First-principles data

[r2SCAN] α-alumina, germanium-for-aluminum substitution paired with an oxygen self-interstitial, charge -3, atom: Al with 7 O at 1.83 to 2.35 Å, 1.9 Å from the defect: Al Bader charge q (ground state) = 2.52 e, shift in the QTAIM atomic charge of Al from its value in the defect-free crystal = 0.00 e